First-principles data

Q: What does rev-vdW-DF2 give for CH₃C(CH₃)NCHCHN adsorbed on the (100) facet of NiAl with Al as the terminating layer?
A: The shortest bond from adsorbate C to surface Al is 2.11 Å, the shortest bond from adsorbate N to surface Al is 1.89 Å, the longest C-C bond length within the adsorbate is 1.53 Å and the longest C-N bond length within the adsorbate is 1.50 Å.